DFT results

Crystal & Space group & System & Theory & Remark & Result \\
\hline
hafnon (HfSiO$_4$) & - & La substituting for Si & r²SCAN & the spin is unsure & number of unpaired electrons in the +3 charge state 2; number of unpaired electrons in the +1 charge state 0.0; number of unpaired electrons in the 0 charge state 1; number of unpaired electrons in the -1 charge state 0.0; La local moment for q = +3 (PAW sphere) 0.12 Bohr magnetons \\
GeCl$_4$ on an isolated monolayer of MoS$_2$ & - & molecular adsorbate, areal density 0.72 nm⁻² & r2SCAN+rVV10 & - & smallest interatomic distance between non-bonded adsorbate Cl and surface S atoms 3.63 Å; maximum adsorption-induced Ge–Cl bond length change 0.003 Å \\
Si-doped polar orthorhombic HfO$_2$ (Pca2₁) with Si on 6.25% of cation sites & - & film orientation (001), biaxial strain +1%, one Hf$_{30}$Si$_2$O$_{64}$ SQS, switching path: uniform, via tetragonal & r2SCAN+rVV10 & this method missed its lab check; the polar phase is strongly distorted; the tetragonal structure is distorted; real films switch at far lower fields & intrinsic coercive field from the maximum slope of the switching path, forward 10.6 MV/cm; theoretical intrinsic coercivity from the steepest slope of the polarization-reversal path, backward 20.0 MV/cm \\
amorphous Si3N4 with 4.3 NH2 and 4.3 NH per nm² & - & reaction [C2F3O2]* + Hf(NMe2)4 → NMe2* + [C2F3O2]Hf(NMe2)3 (Hf(NMe2)4 = tetrakis(dimethylamido)hafnium) at a full inhibitor layer of CF3COOH (bound by CF3COOH + NH2* → C2O2F3* + NH3; 3.4 per nm²), 1.16 nm² cell, gas at 10 Pa & transition-state theory on rev-vdW-DF2//r2SCAN+rVV10 & not checked against measurements; an unconfirmed saddle; its edge-sharing tetrahedra may be unusually reactive; one patch of a glass that a learned potential made; the slab has a lower form; with estimated vibrations & log10 of the net turnover frequency in s⁻¹ at 150 °C, neglecting competing reactions -32.5; log10 of the net turnover frequency in s⁻¹ at 250 °C, neglecting competing reactions -27.4; log10 of the net turnover frequency in s⁻¹ at 350 °C, neglecting competing reactions -24.0 \\
bare monoclinic-phase ZrO$_2$ ($\bar{1}$11) substrate & - & surface O atom (bonded to H and 2 Zr; 0.1 Å above the adsorbate-free surface's top heavy atom) beside reacted acetylacetone (enol) (split into C5H7O2 (on Zr) and H (on O)), areal coverage of 0.75 per square nanometer & PBEsol ΔSCF on r2SCAN+rVV10 geometries & its lab check passed, but had no case like this; other products may be lower & O 1s core-level binding energy (CLBE, from the surface's pre-adsorption vacuum level, aligned to one measured peak) 536.67 eV; E$_B$(O 1s) − E$_B$(substrate O 1s) 1.33 eV \\
Ir(111) surface with a 1/4 ML (2×2) oxygen overlayer in fcc hollow sites & - & surface Ir atom (bonded to 9 Ir, and to C of the adsorbate; 1.1 Å below the adsorbate-free surface's top heavy atom) beside reacted GaEt3 (split into C2H5Ga (on Ir and O), C2H5 (on O) and C2H5 (on Ir)), areal coverage of 0.98 per square nanometer & r2SCAN on r2SCAN+rVV10 geometries & other products may be lower & Q$_{Bader}$ of Ir (ground state) 0.08 e; net Bader charge of the core-ionized iridium atom, core-hole charge included -0.10 e \\
amorphous 4:2:3 indium-gallium-zinc oxide & - & Zn atom (bonded to 4 O; to 5 O without the defect; 2.50 Å from the defect) at interstitial H (charge +1; as a hydroxyl; nearest metals Ga at 2.4 Å, Zn at 2.5 Å, In at 2.5 Å, Zn at 2.7 Å and In at 2.7 Å) & r²SCAN & such values missed their lab check; a learned potential made the glass & nuclear quadrupole coupling constant C_Q of ⁶⁷Zn 17.7 MHz; asymmetry η$_Q$ of the quadrupole coupling tensor 0.22 \\
uncoated Cu$_2$O(111) substrate & - & ordered monolayer of the phosphonic acid C11H23O3P (R-PO(OH)2 → RPO3H* + H*, R = undec-10-enyl, H* on a surface anion) & optB88-vdW on rev-vdW-DF2 geometries & not checked against measurements; a non-stoichiometric surface may be more stable; a small difference, which magnifies errors; at one density or more, not every molecule is bonded to the surface; at one density or more, protons moved, so the layer isn't quite the equation's product; at one density or more, includes a rearrangement of the surface & reaction energy per additional molecule as coverage goes from 3.23 to 4.84 nm⁻² (negative if favourable) -2.8 eV \\
cubic Ta & Im$\bar{3}$m & freestanding 1.52-nm-diameter nanowire oriented along the [100] direction, periodic cell containing 33 atoms & PBEsol on rescaled r2SCAN geometries & this method missed its lab check on elements' work functions & work function 4.17 eV \\
amorphous phase of MgAl$_2$O$_4$ & - & reaction Mg-O + H2O → Mg-OH + H-O of one molecule with one Mg-O bond, at one typical 2.05 Å bond of the attacked MgO5 unit, leaving-group O attached to 3 Al and 1 Mg, its other bonds at 96°, 111° and 114° to this one & r2SCAN+rVV10 & barely checked against measurements; a learned potential made the glass; other bonds change too; probably about 0.2 eV too low, to judge by coupled cluster on molecules; the search is unsure in glasses with a metal; includes the molecule's move from another atom, where it may react more easily; next to no barrier is left with zero-point energy; the attacked bond doesn't fully break & activation energy relative to the molecule's lowest-energy state next to the bond 0.02 eV \\
reactant adduct in the vapor-phase protolysis step TiI4 + N2H4 → Ti(NH2NH)I3 + HI & - & singlet & ωB97M-V//ωB97X-D3(BJ) & not checked against measurements & ΔH(298 K) relative to separated reactants -86.4 kJ/mol \\
surface reaction SiH$_3$SiHSiH$_3$_ads → SiH$_3$SiH_ads + SiH$_3$_ads at the Ni/Si-terminated (111) surface of NiSi & - & - & RPBE//rev-vdW-DF2 & an earlier saddle may be higher & activation energy from the adsorbed reactant 0.72 eV \\
α-Al$_2$O$_3$ & - & Cd substituting for Al, charge-state-specific ground-state geometry & r²SCAN & not checked against measurements & ε(−1/0) − E$_v$ 0.94 eV; pressure coefficient of ε(0/-1) − E$_V$ 7 meV/GPa; d(E$_C$ − E$_T$)/dp, 0/-1 level 42 meV/GPa \\
gas-phase reaction Al(N(CH3)2)Br2 → AlHBr2 + CH3NCH2 & - & - & CCSD(T)//PBE0-D3(BJ) & not checked against measurements & Δ$_r$H(298 K) 184.0 kJ/mol \\
amorphous SiBCN with 8% H (modelled as Si28B24N54C8H10) & - & reaction Si-N + H2O → Si-OH + H-N of one molecule with one Si-N bond, at one 1.72 Å bond picked as typical, with the attacked Si bonded to 3 N and 1 C, and the leaving N to 1 B and 2 Si at angles of 108° and 117° to the bond & r2SCAN+rVV10 & barely checked against measurements; the glass is a bond-switching model; other bonds change too; this glass's gap and easiest reactions may be those of defects; probably about 0.2 eV too low, to judge by coupled cluster on molecules; includes the molecule's move from another atom, where it may react more easily; the attacked bond doesn't fully break & activation energy relative to the molecule's lowest-energy state next to the bond 1.36 eV \\
gaseous Sn(tBu)(NMe2)2 & - & name: (tert-butyl)bis(dimethylamido)tin & ωB97M-V without VV10//ωB97X-D3(BJ) & not checked against measurements & average static electronic dipole polarizability 26.1 Å3 \\
Se(SiH$_3$)⁺ formation from gas-phase Se(SiH$_3$)Cl (e⁻ + Se(SiH$_3$)Cl → Se(SiH$_3$)⁺ + Cl + 2e⁻) & - & - & B2GP-PLYP-D3(BJ)//ωB97X-D3(BJ) & not checked against measurements & reaction threshold energy from thermochemistry at 0 K 11.51 eV \\
SiH$_3$N(CH$_3$)$_2$ + N$_2$H$_4$ → SiH$_3$NHNH$_2$ + HN(CH$_3$)$_2$ (gas-phase protonolysis) & - & - & PBE0-D3(BJ)//ωB97X-D3(BJ) & the same calculation in ωB97M-V missed its lab check on activation energies & activation enthalpy ΔH‡ at 298 K for the singlet pathway from isolated reactants 80.5 kJ/mol \\
4H-SiC (P63mc) with a substitutional N concentration of 1.0×10²¹/cm³ (2.08% of Si lattice sites) & - & r2SCAN cell dimensions of the dopant-free crystal, periodic neutral dopants, h site 4-fold coordinated by C, local point group 3m, spin-orbit effects excluded & HSE06 on r2SCAN geometries & not checked against measurements; another form is close in energy, and other methods may prefer it & calculated majority-spin in-gap impurity band centroid above the valence band edge 0.96 eV; calculated energy of the in-gap impurity band bottom in the majority-spin channel with respect to the valence band edge 0.93 eV; calculated majority-spin in-gap impurity band maximum above the valence band edge 0.96 eV; proportion of majority-spin in-gap impurity band states occupied by electrons 100 %; N-projected weight of the in-gap impurity band (majority spin) 33 %; proportion of the impurity-induced majority-spin gap states on the nitrogen atom's nearest neighbours 33 % \\
V_O with added H near the a-Al$_2$O$_3$/a-InGa$_3$Zn$_2$O$_8$ interface & - & distance from interface 1 into the amorphous Al$_2$O$_3$: 5.2 Å & HSE06 & one site in one model; shallow levels aren't counted; the passivant doesn't stay bonded at the defect & most stable defect charge state with the Fermi energy at the amorphous InGa$_3$Zn$_2$O$_8$ valence-band edge 3 e; q at E$_F$ = E$_{CBM}$ of amorphous InGa$_3$Zn$_2$O$_8$ 1 e \\
gaseous MnCl(CO) & - & name: carbonylchloromanganese & binary-encounter-Bethe (BEB) theory on Hartree-Fock orbitals with an ωB97M-V threshold & not checked against measurements; Hartree-Fock's electronic state may differ from DFT's & total electron ionization cross section at 50 eV 8.23 Å²; total electron ionization cross section at 70 eV 8.84 Å²; total electron ionization cross section at 100 eV 8.79 Å²; total electron ionization cross section at 200 eV 7.31 Å²; total electron ionization cross section at 500 eV 4.52 Å²; total electron ionization cross section at 1000 eV 2.81 Å² \\
zinc blende GaN with Ca on 16.7% of the cation sites and Hf on 16.7% of the cation sites & - & stress-free, one quasi-random Ga32Ca8Hf8N48 cell & PBEsol & the same calculation in HSE06 missed its lab check & calculated electronic band gap (counting any defect levels) 1.36 eV \\
ZnO (P63mc) with Ga on 2.08% of the Zn sites (8.8×10²⁰ cm⁻³) & - & periodic array of neutral dopants, at the undoped r2SCAN lattice, no spin-orbit coupling & LAK on r2SCAN geometries & the same calculation in HSE06 missed its lab check & calculated electron-induced band gap change in the pristine host (jellium model, equal carrier density) -0.006 eV; shift of the absorption edge to higher energy in the dopant-free host with the same number of extra electrons in jellium 1.136 eV; electron effective mass from the plasma frequency (undoped host in jellium, same n) 0.438 mₑ; unscreened free-carrier plasma energy of the undoped crystal with as many electrons and a uniform neutralising background 1.67 eV \\
zinc-blende InP & F-43m & Al on In's site & r2SCAN+rVV10 & - & Bader charge on Al for defect charge state q = 0 2.19 e \\
the aqueous cleavage of the Si-N bond of Si(CH3)(NH2)2-NHSiH3 (a cluster model of SiCN) by HF2⁻ & - & 3 further explicit waters, etchant at 1 mol/L, associative path & ωB97M-V/C-PCM//B3LYP-D4 & this method missed its lab check & ΔG of the reactant complex vs. separated reactants (25 °C) 37.5 kJ/mol; G$_{rel}$ of the 1st TS (forming Si–F bond, 25 °C, zero at separated reactants) 52.2 kJ/mol; relative Gibbs energy of intermediate 1 (adduct, 25 °C, separated reactants = 0) -8.8 kJ/mol; ΔG of the second intermediate vs. separated reactants (adduct, 25 °C) 63.4 kJ/mol; relative Gibbs energy of intermediate 3 (adduct, 25 °C, separated reactants = 0) 23.7 kJ/mol; TS4 Gibbs energy ΔG referenced to the separate reactants at 25 °C (Si–N bond rupture) 39.1 kJ/mol \\
tetragonal NaAlGe & P4/nmm & cell and coordinates from the r²SCAN meta-GGA & PBEsol & - & Sharvin conductance per unit area through the (001) plane 0.0286 ×10¹⁵ S/m²; Sharvin conductance per unit area through the (100) plane 0.144 ×10¹⁵ S/m²; Sharvin conductance per unit area through the (110) plane 0.157 ×10¹⁵ S/m²; Sharvin conductance per unit area through the (101) plane 0.127 ×10¹⁵ S/m²; Sharvin conductance per unit area through the (111) plane 0.146 ×10¹⁵ S/m² \\
gas-phase ion-pair formation e⁻ + In(NEtMe)3 → In(NEtMe)2⁻ + NEtMe⁺ (rearranged) + e⁻ & - & - & r2SCAN-D4//ωB97X-D3(BJ) & not checked against measurements & reaction threshold energy from thermochemistry at 0 K 5.45 eV \\
a-HfO$_2$ with 6.7 F/nm² & - & etch step *HfF5 + HCl(g) → *HfF5-Cl + H (on 1 O) (HCl splitting its H-Cl bond), at a site where one Hf atom starts bonded to F at 1.89, F at 2.06, F at 2.09, F at 2.15, F at 2.16, O at 1.96 Å, 1.19 nm² cell & rev-vdW-DF2//r2SCAN+rVV10 & not checked against measurements; one patch of a glass that a learned potential made; one site of one small amorphous model; the surface is metastable, as it has a lower form & barrier height measured from the adsorbed state 0.32 eV; E$_{TS}$ relative to the separated reactants 0.01 eV; reverse barrier 0.20 eV; max_(i<j) (E$_j$ − E$_i$) along the reaction path 0.32 eV \\
AlH(CH$_3$)$_2$* → Al(CH$_3$)$_2$* + H* on the Al-terminated RuAl(100) surface & - & - & harmonic transition-state theory on r2SCAN+rVV10//rev-vdW-DF2 & the same calculation in rev-vdW-DF2 missed its lab check on barriers & decadic logarithm of the forward rate coefficient in s⁻¹ at 200 °C 0.8; decadic logarithm of the forward rate coefficient in s⁻¹ at 300 °C 3.1; decadic logarithm of the forward rate coefficient in s⁻¹ at 400 °C 4.7; log10 of the reverse reaction rate per site in s⁻¹ at unit coverages and 300 °C 11.4; reactive sticking coefficient at 300 °C (log10) 0.0 \\
aluminum cluster (n = 6) on a bare ZrN(100) substrate & - & best structure from the search, no reaction with the substrate & RPBE & the same calculation in r2SCAN+rVV10 missed its lab check; the program warned about an electronic state & E$_{detach}$ (one atom to an isolated adatom) 0.35 eV \\
a 4-atom W cluster on bare tetragonal W2N(001), of the β-Mo2N type & - & unreacted with the surface & r2SCAN+rVV10 & this method missed its lab check; rests on an intact structure that is metastable against reacting with the surface; the slab's magnetism may be an artefact; the surface is metastable, as it has a lower form & energy of the heaped or upright form less the flat-lying form 1.41 eV \\
4H-SiC & P63mc & interstitial Ni, 4H polytype, charge +2, spin 1, about C3v symmetry, nucleus: Ni with 6 C at 2.08 to 2.26 Å and 6 Si at 2.15 to 2.56 Å, part of the defect and with the most spin & PBEsol on HSE06 geometries & - & ∫(ρ↑ − ρ↓) dV over the atom's Voronoi cell 0.992 electrons \\